Simulation summary

Formula, Case, Theory, Remark, Result
amorphous oxide with a metal composition of In:Ga:Zn = 3:1:2, "In atom (bonded to 5 O at 2.09 to 2.27 Å), defect-free, quenched sample 1", DFT-r2SCAN, "such values missed their lab check, which had only other elements; a learned potential made the glass", indium-115 quadrupolar coupling C_Q 254 MHz; asymmetry parameter η of the electric field gradient tensor 0.74
unsupported slab model of β-Ga2O3(-201) built from 6 cation layers of the C2/m crystal, "indexed on a 12.2 × 3.0 × 5.8 Å cell, 2×1 cell, with 2 H2O taken up on each face per 45 Å² cell", r²SCAN+rVV10, not checked against measurements, "eff. coordination no., cation layer 1 from the surface, avg. of both faces 4.8; eff. coordination no., cation layer 2 from the surface, avg. of both faces 4.9; eff. coordination no., cation layer 3 from the surface, avg. of both faces 4.9"